Computed values

HISS run on Pd₄Sn (Fdd2), (100) slab, 4.8-Å-thick slab finished: calculated band gap = 0.00 eV
HSE06 hybrid DFT run on Li3AcP2 (P-3m1) finished: calculated band gap = 1.24 eV
PBEsol+DMFT run on SrNiAs₂ (Cmcm), (100) slab, 8.7-Å-thick slab finished: calculated band gap = 0.00 eV
HISS run on InB₂NSb₂ (Cm) finished: calculated band gap = 0.00 eV
r2SCAN meta-GGA run on ScInAl (P6̄m2) finished: calculated band gap = 0.00 eV
r2SCAN meta-GGA run on Mn₅Fe₂Ni₃ (Cmmm) finished: calculated band gap = 0.00 eV
WC run on In₃Au₂Sb₅ (C2/m) finished: calculated band gap = 0.00 eV
HSE06 hybrid DFT run on BaSn₂O₃ (C2/c), (110) slab, 5.0-Å-thick slab finished: calculated band gap = 2.53 eV
optB88-vdW run on WIrCo₂ (Cmcm), (010) slab, 8.9-Å-thick slab finished: calculated band gap = 0.00 eV
GGA-PBEsol run on RhNi₃ (P6₃/mmc), (0001) slab, 6.1-Å-thick slab finished: calculated band gap = 0.00 eV
DD-r2SCANH run on CdAl₄SbAs₂PSe (Pm) finished: calculated band gap = 1.71 eV
HSE06 hybrid DFT run on Pd₃CuGa₂ (P4/mmm), (110) slab, 8.8-Å-thick slab finished: calculated band gap = 0.00 eV
HSE06 hybrid DFT run on Al2NP (Cm), (010) surface, 5.2 Å film finished: calculated band gap = 1.75 eV
r2SCAN meta-GGA run on Hf₅N₄ (I4/m), (001) slab, 9.1-Å-thick slab finished: calculated band gap = 0.00 eV
DFT-LDA run on K2IrBr6 (Fm-3m), (111) surface, 5.9 Å film finished: calculated band gap = 0.00 eV
HSE06 hybrid DFT run on pucherite (bismuth vanadate), (010) slab, 5.9-Å-thick slab finished: calculated band gap = 4.18 eV
HSE06 hybrid DFT run on Zn₃Cd₅SeTe₇ (Pmm2) finished: calculated band gap = 1.56 eV
HSE06 hybrid DFT run on CuAgGa₂Se₄ (I4̄) finished: calculated band gap = 1.38 eV
r2SCAN meta-GGA run on alpha-TeO2 (P41212), (100) surface, 7.3 Å film finished: calculated band gap = 3.43 eV [experiment: bulk TeO2 (α, P41212): optical gap 3.75 eV]
HISS run on PbSnPo₂ (R3̄m), (112̄0) slab, 9.2-Å-thick slab finished: calculated band gap = 0.84 eV
HSE06 hybrid DFT run on InAlTe₃ (Cc), (010) slab, 6.4-Å-thick slab finished: calculated band gap = 1.75 eV
HSE06 hybrid DFT run on BaPtAuBi₂, film, in (100) orientation,, ca. 10 Å thick, in the ordered crystal's own setting, outermost Bi sites occupied by Sb finished: calculated band gap = 0.00 eV
HSE06 hybrid DFT run on Pt3GeBi5, (10-10) film, about 11 Å thick (on the ordered crystal's own axes), with Sn for the outermost Bi finished: calculated band gap = 0.00 eV
r2SCAN meta-GGA run on SnPb5S3Te2Se (Cm) finished: calculated band gap = 0.78 eV
GGA-PBEsol run on CdSn₃Se₄ (R3̄m), (101̄0) slab, 6.0-Å-thick slab (remark: doubtful: the gap is so narrow that the bands may be crossed or inverted) finished: calculated band gap = 0.10 eV
LAK run on RbAlBiH (P3m1) finished: calculated band gap = 0.97 eV
PBEsol+DMFT run on Fe₃Ir (R3̄m) finished: calculated band gap = 0.00 eV
r2SCAN meta-GGA run on Cd₃ZnSe₃Te (Cm) finished: calculated band gap = 0.91 eV
HSE06 hybrid DFT run on Pd₄P (I4₁/a), (110) slab, 7.2-Å-thick slab finished: calculated band gap = 0.00 eV
HISS run on Ag₂NiAu (Cmmm) finished: calculated band gap = 0.00 eV
HSE06 hybrid DFT run on YPd (P21/m) finished: calculated band gap = 0.00 eV
HSE06 hybrid DFT run on Sr₂CoVO₆ (Fm3̄m) (remark: doubtful) finished: calculated band gap = 2.68 eV